When Na2CdSe2 (Pnma) is calculated with DD-r²SCANH with spin-orbit coupling, the minimum direct energy gap less the fundamental gap with the dielectric-dependent hybrid DD-r²SCANH is 0.00 eV. We ran DD-r²SCANH with spin-orbit coupling on WO3 (Pm-3m) and found that its minimum direct energy gap less the fundamental gap with the dielectric-dependent hybrid DD-r²SCANH is 1.01 eV. When Al3B2P5O20 (C2) is calculated with DD-r²SCANH, the minimum direct energy gap less the fundamental gap with the dielectric-dependent hybrid DD-r²SCANH is 0.04 eV. When Sr2SiO3Br2 (I4/m) is calculated with DD-r²SCANH with spin-orbit coupling, the minimum direct energy gap less the fundamental gap with the dielectric-dependent hybrid DD-r²SCANH is 0.00 eV. When RbBr7 (R-3m) is calculated with DD-r²SCANH with spin-orbit coupling, the minimum direct energy gap less the fundamental gap with the dielectric-dependent hybrid DD-r²SCANH is 0.00 eV. When Ba2MgF6 (Fm-3m) is calculated with DD-r²SCANH with spin-orbit coupling, the minimum direct energy gap less the fundamental gap with the dielectric-dependent hybrid DD-r²SCANH is 0.00 eV. We ran DD-r²SCANH with spin-orbit coupling on LiSnF3 (R3m) and found that its minimum direct energy gap less the fundamental gap with the dielectric-dependent hybrid DD-r²SCANH is 0.36 eV. We ran DD-r²SCANH with spin-orbit coupling on Cu3VSe4 (P-43m) and found that its minimum direct energy gap less the fundamental gap with the dielectric-dependent hybrid DD-r²SCANH is 0.36 eV.